When the monoanion [CrO3Cl]⁻ in water solution (tetrahedral, singlet) is calculated with ωB97M-V/SMD//B3LYP-D4 with no outer waters, the HOMO level is -10.679 eV, the E(LUMO) (may correspond to a diffuse state) is -0.595 eV, the continuum solvation free energy ΔG_solv is -223.1 kJ/mol and the dipole moment about the center of mass is 1.75 D. We ran ωB97M-V/SMD//B3LYP-D4 with no outer waters on [PdCl4]²⁻(aq) (square planar, singlet) and found that its HOMO level is -8.843 eV, its E(LUMO) (may correspond to a diffuse state) is -0.267 eV, its continuum solvation free energy ΔG_solv is -713.4 kJ/mol and its dipole moment about the center of mass is 0.00 D. We ran ωB97M-V/SMD//B3LYP-D4 with no outer waters on [La(H3SiO4)(H2O)7]2+ (solvent: water) (square antiprismatic, singlet, ligand bound by 1 O, protonated at O ×3; ligand, in any protonation state: silicate) and found that its HOMO level is -10.718 eV, its E(LUMO) (may correspond to a diffuse state) is 0.246 eV, its continuum solvation free energy ΔG_solv is -955.4 kJ/mol and its dipole moment about the center of mass is 18.35 D. When aqueous [Zn(SO3)(H2O)5] (octahedral, singlet, ligand bound by 1 O; ligand, in any protonation state: sulfite) is calculated with ωB97M-V/SMD//B3LYP-D4 with no outer waters, the HOMO level is -8.581 eV, the E(LUMO) (may correspond to a diffuse state) is 0.530 eV, the continuum solvation free energy ΔG_solv is -260.2 kJ/mol and the μ is 20.38 D. When the aqueous [VCl5(H2O)] complex (octahedral, singlet) is calculated with ωB97M-V/SMD//B3LYP-D4 with no outer waters, the HOMO level is -10.602 eV, the E(LUMO) (may correspond to a diffuse state) is -3.464 eV, the continuum solvation free energy ΔG_solv is -34.5 kJ/mol and the μ is 4.48 D. We ran ωB97M-V/SMD//B3LYP-D4 with no outer waters on aqueous [Cu(C7H6N2)(H2O)2]⁺ (distorted T-shaped, singlet, ligand bound by 1 ring N, protonated at ring N; ligand, in any protonation state: benzimidazole) and found that its HOMO level is -8.858 eV, its E(LUMO) (may correspond to a diffuse state) is 0.561 eV, its continuum solvation free energy ΔG_solv is -262.8 kJ/mol and its dipole moment about the center of mass is 8.75 D. We ran ωB97M-V/SMD//B3LYP-D4 with no outer waters on [Ru(C6H15NO3)(H2O)3]³⁺ in aqueous solution (octahedral, doublet, ligand bound by 2 alcohol OH and 1 amine N, protonated at alcohol O and coordinated alcohol O ×2; ligand, in any protonation state: triethanolamine) and found that its HOMO level is -10.558 eV, its E(LUMO) (may correspond to a diffuse state) is -1.641 eV, its continuum solvation free energy ΔG_solv is -1698.9 kJ/mol and its dipole moment about the center of mass is 5.94 D. We ran ωB97M-V/SMD//B3LYP-D4 with no outer waters on [Sc(H3SiO4)(H2O)5]2+ (solvent: water) (octahedral, singlet, ligand bound by 1 O, protonated at O ×3; ligand, in any protonation state: silicate) and found that its HOMO level is -11.287 eV, its E(LUMO) (may correspond to a diffuse state) is 0.272 eV, its continuum solvation free energy ΔG_solv is -958.2 kJ/mol and its dipole moment about the center of mass is 22.45 D. We ran ωB97M-V/SMD//B3LYP-D4 with no outer waters on [Hf(H2O)8]⁴⁺(aq) (square antiprismatic, singlet) and found that its HOMO level is -13.259 eV, its E(LUMO) (may correspond to a diffuse state) is 0.146 eV, its continuum solvation free energy ΔG_solv is -3218.9 kJ/mol and its dipole moment about the center of mass is 3.42 D. When [Ni(C3H4N2)2(H2O)4]2+ (solvent: water) (octahedral, triplet, ligand bound by 2 ring N, protonated at ring N ×2; ligand, in any protonation state: pyrazole) is calculated with ωB97M-V/SMD//B3LYP-D4 with no outer waters, the HOMO level is -9.806 eV, the E(LUMO) (may correspond to a diffuse state) is 0.483 eV, the continuum solvation free energy ΔG_solv is -781.8 kJ/mol and the dipole moment about the center of mass is 7.58 D. When [Ce(OH)(H2O)7]2+ (solvent: water) (dodecahedral, doublet) is calculated with ωB97M-V/SMD//B3LYP-D4 with no outer waters, the HOMO level is -8.641 eV, the E(LUMO) (may correspond to a diffuse state) is 0.228 eV, the continuum solvation free energy ΔG_solv is -938.0 kJ/mol and the dipole moment about the center of mass is 11.41 D. When [Al(C2HO4)(H2O)4]2+ (solvent: water) (octahedral, singlet, ligand bound by 2 carboxyl O, protonated at carboxyl O; ligand, in any protonation state: oxalate) is calculated with ωB97M-V/SMD//B3LYP-D4 with no outer waters, the HOMO level is -11.172 eV, the E(LUMO) (may correspond to a diffuse state) is -0.076 eV, the continuum solvation free energy ΔG_solv is -1007.8 kJ/mol and the dipole moment about the center of mass is 19.27 D.